DFT results

Formula, Theory, μ − μ_sat [eV]
"InAs with 47% GaAs, doped with 10^18.5 cm⁻³ Zn, grown at 850 °C with anion share 0.6 and 10^−1 bar of hydrogen, annealed at 400 °C", HSE (33% exact exchange) defect and phase energies with PBEsol corrections in mass action, -0.647
"20% GaSe-alloyed InSe:Cd (N_Cd = 10^16.6 cm⁻³, T_growth = 500 °C, anion share = 1)", HSE06 defect energies in mass action, 0.194
Cd-doped InSe (10^17.7 cm⁻³) grown at 650 °C with an anion share of 0.78, HSE06 defect energies in mass action, 0.0797
C-doped GaAs (10^15.5 cm⁻³) grown at 550 °C with an anion share of 0.42, HSE (33% exact exchange) defect and phase energies with PBEsol corrections in mass action, 1.24
P-doped ZnTe (10^19.45 cm⁻³) grown at 1000 °C with an anion share of 0.31, HSE (33% exact exchange) defect and phase energies in mass action, -0.0468
"CuScO2 with 10^19.6 magnesium dopant atoms per cubic centimetre, synthesized at 600 °C with the anion share set to 0.6 and the copper share to 1", HSE06 defect energies in mass-action equilibrium, 0.251
"CuGaSe2 with 27% CuGaS2, doped with 10^18 cm⁻³ P, grown at 950 °C with anion share 0.5 and copper share 0.9", r2SCAN, -0.165
"ZnTe with 3% MgTe, doped with 10^17.7 cm⁻³ Li, grown at 1000 °C with anion share 0.55 and 10^0 bar of hydrogen, annealed at 450 °C", HSE (33% exact exchange) defect and phase energies in mass action, -0.755